Calculated properties

Formula, Space group, System, Functional, Result
Pb3TiF10, #47, -, GLLB-SC, hole eff. mass (directional harmonic avg.) 2.154 m_0
NaAgCl2, #164, (0001) plane strained biaxially by -2.25%, DFT-PBEsol, strain energy Es 2.965 meV/atom; average in-plane stress (tensile positive) -0.926 GPa
PbAl2ZrO6, P4/mmm, on the lattice of BaAl2ZrO6, SCAN, average electron effective mass 0.72 m_0
InGaAlN3, Cm, -, MACE-MPA-0 (machine-learned potential), bulk elastic modulus 161 GPa